Formula & Space group & Method & Energy of formation [eV/atom] \\
\hline
RhPt2Zn3 & P4/mmm, no. 123 & r2SCAN+SOC & -0.54 \\
Sn2Ge8Se3S3Te4 & Amm2, no. 38 & DFT (PBEsol) & -0.19 \\